Computed values

crystal  system  functional  remark  result
ScF3(100) at its fivefold site  ligand transfer F* + Si(CH3)4 → CH3* + SiF(CH3)3, which hands CH3 to a top Sc atom (originally bonded to 5 F), 1.62 nm² cell  HSE06-D3(BJ)//r2SCAN+rVV10  not checked against measurements  adsorption energy before reaction (negative if bound) -0.87 eV; ΔE_rxn (separated reactants → adsorbed products, before desorption) 0.11 eV; energy change of reaction at infinite separation of reactants and products, using the lowest-energy form of the surface found 1.37 eV
bare anatase TiO2(001)  etch step CH3Cl(g) → CH3 (on 1 O) + Cl (on 1 Ti) (CH3Cl breaking its C-Cl bond), 1.28 nm² cell  HSE06-D3(BJ)//r2SCAN+rVV10  not checked against measurements  adsorption energy before reaction (negative if bound) -0.63 eV; reaction energy from the separated reactants to the product -1.65 eV